First-principles data

At the DFT (PBE) level, γ-VH2 [Fm-3m] shows a compression modulus of 176 GPa. At the DFT (r2SCAN) level, ordered Cd₀.₅Zn₀.₅S [P-4m2] shows a lowest q = 0 optical phonon frequency ν_opt (minus sign if imaginary) of 70.06 cm⁻¹. According to PET-MAD-S 1.6 (machine-learned potential), MgP₄Rh₆ [P-6m2] (under biaxial strain of -1% in the (0001) plane) has a strain energy of 2.390 meV per atom and a mean in-plane stress σ∥ (positive = tensile) of -2.817 GPa. At the DFT (PBEsol) level, Al₄As₂PSb [Pmm2] (remark: doubtful) shows a static εr of 12.1. At the DFT (PBE) level, Mn₂Se₄Zn [Fd-3m] (under biaxial strain of +1.2% in the (001) plane) shows a D_calc of 5.314 g cm⁻³, an average nearest-neighbor distance of 2.509 Å, a shortest Se nearest-neighbour distance of 2.490 Å, a maximum first-shell bond length around selenium of 2.595 Å and an out-of-plane strain ε⊥ for the (001) orientation of -1.760 %. At the SevenNet-0 (machine-learned potential) level, AlC₂GaHf₄ [P-6m2] shows a compression modulus of 128 GPa. At the vdW-DF-cx level, CInSSc [P3m1] (remark: doubtful) shows a direction-averaged hole mass mh (harmonic mean) of 0.360 mₑ. At the DFT (PBEsol) level, GeMg₂O₆Ti [R3] (pressure: 20 GPa) shows a direction-averaged hole mass mh (harmonic mean) of 1.525 mₑ. According to GFN1-xTB (tight binding), chalcopyrite In₀.₅Ga₀.₅P (under biaxial strain of +3% in the (001) plane) has a strain energy of 12.39 meV per atom and a mean in-plane stress σ∥ (positive = tensile) of 2.687 GPa. According to PET-MAD-S 1.6 (machine-learned potential), NaPdPtSb [P3m1] (remark: without LO-TO splitting) has a maximum zone-center phonon frequency (no LO-TO splitting) of 224 cm⁻¹. At the DFT (PBE) level, As₃Ca₄Cd₄Cl₄P [P-6m2] (under biaxial strain of +0.5% in the (0001) plane) shows a strain energy of 0.337 meV per atom and a mean in-plane stress σ∥ (positive = tensile) of 0.515 GPa. According to DFT (PBE), TiCoNi2Al2 [P3m1] (+3% biaxial strain in the (0001) plane, other dimensions held) has an electronic density of states near the Fermi level (within about 0.2 eV) of 0.853 states/eV per atom, a strain energy of 25.87 meV per atom and a mean in-plane stress σ∥ (positive = tensile) of 10.60 GPa. At the DFT (PBEsol) level, spinel germanium nitride shows a V/N of 10.0 Å^3/atom. Experimentally, unstrained TiSi (Pnma) has a band gap of 0 eV (metallic, no gap). At the WC level, TiSi [Cmmm] (-3.6% uniaxial strain along [001]) shows a computed band gap of 0.00 eV. According to PBE+D3(BJ), Cl₂N₂NbSb [R3m] (under +6.75% shear between [1-100] and [0001]) has a strain energy of 3.058 meV per atom and a stress in shear of 0.879 GPa. At the MACE-MPA-0 (machine-learned potential) level, bismuth dioxide [I4₁/amd] shows an energy relative to the fluorite phase of -68.58 meV per atom.